First-principles data

[a learned potential, on a structure that the potential relaxed and DFT didn't] tetragonal PdSr2 (I4/mcm): volume by a learned potential, on a structure that it relaxed and DFT didn't = 32.78 Å³ per atom, formation energy by a learned potential, on a structure that it relaxed and DFT didn't = -0.389 eV per atom, energy above rivals by a learned potential, on a structure that it relaxed and DFT didn't = 62 meV per atom